First-principles data

DFT-PBEsol predicts that Vac_C[0] in Nb2VCN2 in I4/mmm (30-atom simulation cell, with respect to the elemental phases) has a formation energy E_f of 0.14 eV.
WC gives a neutral Si-on-Ge antisite in GeSi9 in R3m (40-atom cell, Ge-rich) (remark: doubtful: it includes the strain energy of another functional's geometry) a formation energy E_f of -0.09 eV.
DFT-PBEsol gives a neutral Ta vacancy in cubic perovskite SrTaO3 in Pm-3m (40-atom cell, from the pure elements) (remark: doubtful) a formation energy E_f of 0.68 eV.
DFT-PBEsol predicts that a neutral Al-on-As antisite in Ga2AlAsSb2 in P3m1 (24-atom cell, from the pure elements) (remark: doubtful) has a formation energy E_f of 1.98 eV.